{"formula": "Hf₂InN", "sg": "R3̄m", "case": "substitutional boron on the nitrogen site (B_N), sublattice concentration 1/7", "xc": "r²SCAN+SOC", "DOS within ~0.4 eV of E_F [states/eV per atom]": 0.340}